When cubic IrPS (space group P213, #198) (+2.4% uniaxial strain along [001]) is calculated with GW (G0W0@HSE06), the calculated band gap is 2.5 eV.